Compound & Case & Method & Remark & Normal stress at 21% elongation [GPa] \\
\hline
fcc Cu bicrystal with substitutional Ge at its Σ5 (210)[001] symmetric tilt boundary & GB coverage of one Ge atom per 0.14 nm², uniaxial strain along the GB normal at 0 K with no lateral strain, 30-site bicrystal supercell, shortest dimension 3.6 Å, 12 Å between GBs, zero strain at the solute-free bicrystal length, positive in tension & RPBE & not fully relaxed & 6.3 \\